Computed values

1. HfTiSi in No. 129: AM05 calculated band-gap energy 0.00 eV
2. Fe7Co2 in P-3m1, (10-10) surface, 10.3 Å film: HSE06 calculated band-gap energy 0.00 eV
3. NiAg₂Zn₅ in No. 139, neutral Ni vacancy defect (Vac_Ni), 32-atom host supercell, chemical potentials taken from the elemental phases: r2SCAN+rVV10 ΔEf 0.90 eV
4. SrBPO5 in P3121, neutral H interstitial, 24-atom cell, from the pure elements: mBEEF (remark: doubtful: it includes the strain energy of another functional's geometry) ΔEf 3.18 eV
5. CoPS in Pca21: DD-PBE0 calculated largest eigenvalue gap in the neighborhood of the Fermi level 1.508 eV, calculated E_LUMO − E_HOMO 1.508 eV; vs experimental value: CoPS (pyrite-type derivative, tetragonal): band gap = 0.4 eV (298 K)
6. Cd₄AsSe₂I in No. 121, Cl at the Se position (Cl_Se), 1-in-8 replacement: r2SCAN lattice constant a 6.324 Å, c lattice constant 12.63 Å, average distance from the dopant site to its 4 nearest neighbors 2.847 Å, atomic volume change ΔΩ/Ω0 1.429 %
7. La₂PdNiCu in No. 11, (010) surface, film thickness 6.2 Å: r2SCAN E_vac − EF 3.03 eV
8. HfTe5, neutral Te vacancy (site 3 of 5) in a sheet, 30-atom cell, Hf-rich: PBEsol ΔEf 0.82 eV
9. HfPd2Ag in P4/mmm, Zr substituting for Hf, 1 in 8: r2SCAN DOS within ~0.4 eV of EF 0.338 states/eV per atom
10. ScRhTe in F-43m: AM05 calculated largest eigenvalue gap in the neighborhood of the Fermi level 0.448 eV, calculated E_LUMO − E_HOMO 0.448 eV
11. Mo2Ru3Co2 in P3m1: r2SCAN lattice constant a 2.710 Å, c lattice constant 29.74 Å
12. HgSnBi₂, (112̄0) thin film, film thickness ~9 Å, {110}-oriented with respect to the parent cubic axes, Mg in place of the outermost Hg: HSE06 (remark: doubtful) DOS within ~0.2 eV of EF 0.460 states/eV per atom
13. La2CuSi in R3m: r2SCAN DOS within ~0.4 eV of EF 0.680 states/eV per atom
14. AuCu₂Sn₃ in No. 164, (101̄0) surface, film thickness 3.6 Å: r2SCAN calculated band-gap energy 0.00 eV
15. MgAg2Ga5 in Pbam, neutral Ga vacancy (next to 4 Ag, 6 Ga and 2 Mg), 32-atom cell, from the pure elements: PBEsol ΔEf 0.21 eV
16. enargite-type Cu₃PSe₄, Pt at the Cu position (Pt_Cu) (site 2 of 2), 1-in-12 replacement: r2SCAN (remark: doubtful: the result may have an error that comes from the set-up or the analysis) average distance from the dopant site to its 4 nearest neighbors 2.519 Å
17. Sc₆Sn₂O, (0001) thin film, film thickness ~10 Å, plane indexed on the ordered lattice, Ga replacing the outermost Sc atoms: r2SCAN DOS within ~0.2 eV of EF 0.551 states/eV per atom
18. HfTiMoSi6 in P2, neutral Mo-on-Hf antisite, 36-atom cell: r2SCAN DOS within ~0.4 eV of EF 0.282 states/eV per atom
19. FeCo₅Pd₂ in No. 156: EAM (force field) lowest zone-center optical phonon frequency (negative if imaginary) 42.57 1/cm
20. TiCr₂Mn in No. 216, Sn at the Cr position (Sn_Cr) (next to 4 Cr and 4 Ti), 1-in-16 replacement: SevenNet-l3i5 (machine-learned potential) energy of substitution 0.32 eV
21. ordered MgS₀.₂Te₀.₈ in No. 119: PET-MAD-S 1.6+D3(BJ) (machine-learned potential) Hill shear modulus 14.09 GPa, isotropic Young's modulus in the Voigt–Reuss–Hill (VRH) scheme 37.78 GPa, elastic modulus C11 62.85 GPa, elastic modulus C12 21.93 GPa, elastic modulus C13 34.19 GPa, elastic modulus C33 49.52 GPa
22. Sc₂Ag₃Ga₂ in No. 12, Hg at the Ga position (Hg_Ga), 1-in-8 replacement: PBEsol energy of substitution 0.71 eV
23. KTaO₃ in No. 148, neutral interstitial Li (Liᵢ), 40-atom host supercell, chemical potentials taken from the elemental phases: HSE06 (remark: doubtful: it includes the strain energy of another functional's geometry) ΔEf 1.22 eV
24. A15 Nb₃Ir, Na at the Nb position (Na_Nb), 1-in-24 replacement: PET-MAD-S 1.6 (machine-learned potential) energy of substitution 2.84 eV